At the GGA-PBE level, orthorhombic NbV (space group No. 65) (biaxially strained by +1.2% in the (010) plane) shows a distance from Nb to its farthest first-shell neighbor of 3.247 Å and a strain along the (010) plane normal of -1.438 %.
According to r²SCAN, La3NbO7 (space group Cmcm) (-3.6% biaxial strain in the (001) plane) has a distance from Nb to its farthest first-shell neighbor of 2.046 Å and a strain along the (001) plane normal of 2.771 %.
At the GGA-PBEsol level, monoclinic TaNbO₅ (space group No. 6) (biaxially strained by +0.75% in the (001) plane) shows a distance from Nb to its farthest first-shell neighbor of 2.228 Å and a strain along the (001) plane normal of -0.485 %.
According to GGA-PBE, orthorhombic Nb₃B₄ (space group No. 71) (biaxially strained by -2% in the (001) plane) has a distance from Nb to its farthest first-shell neighbor of 2.624 Å and a strain along the (001) plane normal of 1.187 %.
At the GGA-PBEsol level, ZrNbP (space group Pnma) (-2.4% biaxial strain in the (001) plane) shows a distance from Nb to its farthest first-shell neighbor of 2.730 Å and a strain along the (001) plane normal of 1.540 %.
At the r²SCAN level, orthorhombic TaMoNbWN₄ (space group No. 25) shows a distance from Nb to its farthest first-shell neighbor of 2.225 Å.
According to GGA-PBEsol, orthorhombic NbSn₂ (space group No. 70) has a distance from Nb to its farthest first-shell neighbor of 2.937 Å.
According to GGA-PBEsol, orthorhombic ScNbGa₂Sb₂ (space group No. 38) has a distance from Nb to its farthest first-shell neighbor of 2.906 Å.
At the r²SCAN level, orthorhombic YNbO₄ (space group No. 65) (at a pressure of 6 GPa) shows a distance from Nb to its farthest first-shell neighbor of 2.039 Å and a change in cell volume of -3.074 %.
At the GGA-PBEsol level, alpha-Nb₂C (space group No. 62) ([010] axis strained uniaxially by -0.8%) shows a distance from Nb to its farthest first-shell neighbor of 2.222 Å and a mean transverse strain ε_trans of 0.187 %.
According to LDA, monoclinic ordered Ta₁.₅Nb₀.₅O₅ (space group No. 6) (biaxially strained by -1.6% in the (001) plane) has a distance from Nb to its farthest first-shell neighbor of 2.234 Å and a strain along the (001) plane normal of 1.290 %.
According to PBE+D3(BJ), orthorhombic NbW₂MoSe₈ (space group No. 44) has a distance from Nb to its farthest first-shell neighbor of 2.572 Å.
At the GGA-PBEsol level, Nb2O5 (space group Pmmn) (+2% uniaxial strain along [001]) (remark: doubtful) shows a distance from Nb to its farthest first-shell neighbor of 2.258 Å.
According to GGA-PBEsol, Nb3WO8 (space group Immm) (-1% uniaxial strain along [010]) has a distance from Nb to its farthest first-shell neighbor of 2.077 Å and a mean transverse strain ε_trans of 0.220 %.
According to r²SCAN, ZrNbRu2Si2 (space group Pm) (at 2 GPa) has a distance from Nb to its farthest first-shell neighbor of 3.401 Å and a change in cell volume of -0.881 %.
At the r²SCAN level, orthorhombic ordered Ta₀.₅Nb₀.₅P (space group No. 25) (biaxially strained by -1.5% in the (010) plane) shows a distance from Nb to its farthest first-shell neighbor of 2.529 Å and a strain along the (010) plane normal of 1.246 %.
At the GGA-PBEsol level, orthorhombic ZrNbCrN₃ (space group No. 44) (biaxially strained by -2.25% in the (001) plane) shows a distance from Nb to its farthest first-shell neighbor of 2.268 Å and a strain along the (001) plane normal of 1.999 %.
At the GGA-PBEsol level, NbWGeSi3 (space group Amm2) (+1.2% biaxial strain in the (100) plane) shows a distance from Nb to its farthest first-shell neighbor of 2.728 Å and a strain along the (100) plane normal of -0.354 %.
At the r²SCAN level, monoclinic ordered Ta₀.₅Nb₀.₅N (space group No. 6) ([100] axis strained uniaxially by +2%) shows a distance from Nb to its farthest first-shell neighbor of 2.202 Å and a mean transverse strain ε_trans of -0.484 %.
At the GGA-PBEsol level, monoclinic TaNbAs₂P₂ (space group No. 8) ([001] axis strained uniaxially by +1%) shows a distance from Nb to its farthest first-shell neighbor of 3.296 Å and a mean transverse strain ε_trans of -0.252 %.
At the GGA-PBE level, monoclinic Ta₂NbAsO₁₀ (space group No. 6) (at a pressure of 15 GPa) shows a distance from Nb to its farthest first-shell neighbor of 2.206 Å and a change in cell volume of -7.441 %.
According to GGA-PBEsol, Nb4AsP3 (space group C2) (+1% biaxial strain in the (010) plane) has a distance from Nb to its farthest first-shell neighbor of 2.580 Å and a strain along the (010) plane normal of -0.903 %.
At the GGA-PBE level, NbV2In (space group Ama2) (-1.5% biaxial strain in the (001) plane) shows a distance from Nb to its farthest first-shell neighbor of 3.113 Å and a strain along the (001) plane normal of 1.777 %.
According to GGA-PBEsol, orthorhombic NbMoO₅ (space group No. 38) (biaxially strained by -0.75% in the (001) plane) has a distance from Nb to its farthest first-shell neighbor of 2.008 Å and a strain along the (001) plane normal of 0.979 %.
At the r²SCAN+D3(BJ) level, NbMo3S8 (space group Pmm2) (+1.5% uniaxial strain along [001]) shows a distance from Nb to its farthest first-shell neighbor of 2.462 Å and a mean transverse strain ε_trans of -0.275 %.
At the GGA-PBE level, orthorhombic NbWCN (space group No. 25) shows a distance from Nb to its farthest first-shell neighbor of 2.260 Å.
According to GGA-PBE, monoclinic NbO₂ (space group No. 12) (biaxially strained by +2.25% in the (001) plane) has a distance from Nb to its farthest first-shell neighbor of 2.585 Å and a strain along the (001) plane normal of -1.490 %.
At the LDA level, SrTaNb2O6 (space group Amm2) shows a distance from Nb to its farthest first-shell neighbor of 2.166 Å.
At the GGA-PBEsol level, TiNbSi2 (space group Immm) (-1.2% uniaxial strain along [010]) shows a distance from Nb to its farthest first-shell neighbor of 2.885 Å and a mean transverse strain ε_trans of 0.272 %.
According to PBE+D3(BJ), monoclinic NbWS₃Te (space group No. 6) (biaxially strained by -0.5% in the (001) plane) has a distance from Nb to its farthest first-shell neighbor of 2.482 Å and a strain along the (001) plane normal of 0.167 %.
According to GGA-PBE, monoclinic HfZrNb₂O₈ (space group No. 10) ([001] axis strained uniaxially by -1.6%) has a distance from Nb to its farthest first-shell neighbor of 2.192 Å and a mean transverse strain ε_trans of 0.642 %.
According to GGA-PBE, triclinic TaVNb₂O₁₀ (space group No. 1) has a distance from Nb to its farthest first-shell neighbor of 2.241 Å.